Computed values

HSE06 + spin-orbit coupling gives free carriers (electrons) in augelite Al₂H₃O₇P a Seebeck coefficient at 300 K (doping 1e+18 per cm³) of -400 μV/K, a Seebeck coefficient at 300 K (doping 1e+19 per cm³) of -209 μV/K and a Seebeck coefficient at 300 K (doping 1e+20 per cm³) of -67 μV/K.
HSE06 + spin-orbit coupling predicts that free carriers (electrons) in Ag₂CdGeS₄ (Pna2₁) has a Seebeck coefficient at 300 K (doping 1e+18 per cm³) of -283 μV/K, a Seebeck coefficient at 300 K (doping 1e+19 per cm³) of -114 μV/K and a Seebeck coefficient at 300 K (doping 1e+20 per cm³) of -31 μV/K.